First-principles data

## CrRh4 [I4/m]
r2SCAN results
remark: metallic, and in good metals electrons carry most of the heat
B/G: 1.67
vl: 6.13 km/s
transverse speed of sound: 3.54 km/s
average sound velocity: 3.93 km/s
Debye temperature TD: 490 K
minimum phonon thermal conductivity: 1.3 W m-1 K-1

## Cs3LaAc2S6 [C2/m]
r²SCAN+rVV10 results
Ac 5f orbital occupancy per atom: 0.5
occupied Ac 5f band centre relative to the VBM: -1.84 eV
S 3p orbital occupancy per atom: 4.9
occupied S 3p band centre relative to the VBM: -0.80 eV

## Co3Rh [P63/mmc, No. 194]
r2SCAN results
CIE 1976 lightness: 87
a*: -1
CIE 1976 b* coordinate: 0.00
C* value in CIELAB color space: 1

## Tl6PuO12 [R-3]
r2SCAN results
principal EFG component Vzz at the Tl site: -29.7 ×10²¹ V/m²
asymmetry parameter η of the Tl EFG tensor: 0.43

## C9H11N3O2 [Cc, No. 9]
r²SCAN+rVV10 results
me*: 31.00 m0

## Ti2RhPd [P4/mmm]
r2SCAN results
second-order elastic constant C11: 233 GPa
second-order elastic constant C12: 156 GPa
second-order elastic constant C13: 155 GPa
second-order elastic constant C33: 270 GPa
second-order elastic constant C44: 74.0 GPa
second-order elastic constant C66: 95.6 GPa

## Cu2PtO4 [C2/m, No. 12]
r2SCAN results
total magnetic moment per atom: 0.00 μ_B/atom

## Cu2Zn6Al [C2/m]
r2SCAN results
g(EF): 0.23 per eV per atom

## VFe4Ga [C2/m, No. 12]
r2SCAN results
formation enthalpy: -0.10 eV/atom

## C24H26Cl14N4Si [C2/m, No. 12]
r²SCAN+rVV10 results
n-type DOS effective mass: 10 m0
effective conduction band density of states (300 K): 8.1e+20 per cm³
energy of the next conduction band above the lowest one: 0.25 eV
hole eff. mass: 14 m0
mdh*: 11 m0
300 K effective density of valence-band states NV: 8.9e+20 per cm³

## MoCoB3 [Cmcm, No. 63]
r2SCAN results
principal EFG component Vzz at the Mo site: 3.81 ×10²¹ V/m²
asymmetry parameter η of the Mo EFG tensor: 0.32
magnitude of e²qQ/h at the Mo site: 2.03 MHz
frequency of the uppermost Mo NQR line: 0.596 MHz
principal EFG component Vzz at the Co site: 3.35 ×10²¹ V/m²
asymmetry parameter η of the Co EFG tensor: 0.07

## CaV3O(PO4)3 [P21, No. 4]
r²SCAN+U results
μ_0M_s: 0.29 T